At the harmonic transition-state theory on optB88-vdW//rev-vdW-DF2 level, the step in which adsorbed RuO(C2H5)F3 and adsorbed H react to give adsorbed RuOF3 and adsorbed C2H6 on Ru(0001) (remark: the same calculation in rev-vdW-DF2 missed its lab check on barriers; only an estimate, as no saddle converged) shows a base-10 logarithm of the per-site forward rate constant in s⁻¹ at 200 °C and unit coverages of 0.2, a base-10 logarithm of the per-site forward rate constant in s⁻¹ at 300 °C and unit coverages of 2.5, a base-10 logarithm of the per-site forward rate constant in s⁻¹ at 400 °C and unit coverages of 4.1 and a log10(k_rev/s⁻¹) at 300 °C, per site at unit coverages of 1.3.
At the harmonic transition-state theory on RPBE//rev-vdW-DF2 level, the surface reaction between MoO2F2* and SiH3* giving MoO2F* and SiH3F* on molybdenum (110) (remark: only an estimate, as no saddle converged) shows a base-10 logarithm of the per-site forward rate constant in s⁻¹ at 200 °C and unit coverages of 4.8, a base-10 logarithm of the per-site forward rate constant in s⁻¹ at 300 °C and unit coverages of 6.2, a base-10 logarithm of the per-site forward rate constant in s⁻¹ at 400 °C and unit coverages of 7.1 and a log10(k_rev/s⁻¹) at 300 °C, per site at unit coverages of 2.0.